Computed values

PBEsol predicts that an atomic N adsorbate on the (110)-oriented surface of AlRu (Pm-3m) (N adsorbed at the step of unreconstructed vicinal (5 4 -1), binding to 1 Ru on the terrace and 1 at the foot of the step, 10.9 Å wide terraces, one N every 10.3 Å along the [1-11] step direction) (remark: not checked against measurements; on a coarse k-mesh; may be a saddle) has an energy above its best site at the step of 0.73 eV.
PBEsol gives adsorbed atomic B on the (0001) surface of Ru (P63/mmc) (unreconstructed, with the A step (close-packed, with a square microfacet), on the vicinal (01-19) surface with terraces 10.5 Å wide on average, between A and B steps in turn, one B per 8.1 Å of step, with B at the step, in an hcp hollow, bonded to 1 Ru of the terrace and 2 Ru of the step's edge) (remark: not checked against measurements; on a coarse k-mesh; may be a saddle) an energy above its best site at the step of 0.95 eV.
PBEsol gives an atomic C adsorbate on the (111)-oriented surface of Ir (Fm-3m) (stepped (332) slab, no reconstruction, step type: B (close-packed, triangular microfacet), terrace width: 12.5 Å, coverage: 1 C per 8.1 Å of step, site: fcc hollow at step, Ir coordination: 2 edge + 1 terrace) (remark: not checked against measurements; on a coarse k-mesh; may be a saddle) an energy above its best site at the step of 0.26 eV.
PBEsol gives an atomic N adsorbate on the (111)-oriented surface of Rh (Fm-3m) (step-bound N* with 2 Rh of the edge row in its first shell, 1 N* per 8.0 Å of close-packed B step (triangular microfacet), unreconstructed vicinal (332), 12.3 Å terraces) (remark: not checked against measurements; on a coarse k-mesh; may be a saddle) an energy above its best site at the step of 0.14 eV.